Calculated properties

ωB97M-V without VV10//ωB97X-D3(BJ) predicts that gaseous Co(CO)(NO)(thf) (name: carbonyl(nitrosyl)(tetrahydrofuran)cobalt) (remark: not checked against measurements; spin-contaminated) has a mean static electronic polarizability of 16.7 Å³. ωB97M-V without VV10//ωB97X-D3(BJ) gives gaseous BCl2(NiPr2) (name: dichloro(diisopropylamino)borane) (remark: not checked against measurements) a mean static electronic polarizability of 18.3 Å³. ωB97M-V without VV10//ωB97X-D3(BJ) predicts that gaseous WOCl4(py) (name: tetrachlorooxo(pyridine)tungsten) (remark: not checked against measurements) has a mean static electronic polarizability of 25.0 Å³. ωB97M-V without VV10//ωB97X-D3(BJ) predicts that gaseous P(NHMe)3 (name: tris(methylamino)phosphine) (remark: not checked against measurements) has a mean static electronic polarizability of 13.8 Å³.